Crystal; Space group; Case; Theory; Result
In3GaAs3Sb; Pm; +1.5% uniaxial strain along [001], other dimensions held; r2SCAN; "average nearest-neighbor distance 2.599 Å; distance from antimony to the closest atom in its first coordination shell 2.664 Å; distance from Sb to its farthest first-shell neighbor 2.783 Å"
BaBSe3; P1; same cell size and shape as BaBS3; PBEsol; "average nearest-neighbor distance 2.201 Å; average distance from the Se site to its first coordination shell 1.995 Å"
Hf3Rh2Cu; P4/mmm; on the lattice of Hf3Co2Cu; r2SCAN; "average nearest-neighbor distance 2.729 Å; mean bond length between the Rh site and its 8 nearest neighbours 2.744 Å"
F; P6_3/m; at 1 GPa; HSE06+D3; "average nearest-neighbor distance 1.388 Å; distance from fluorine to the closest atom in its first coordination shell 1.388 Å; distance from F to its farthest first-shell neighbor 1.388 Å"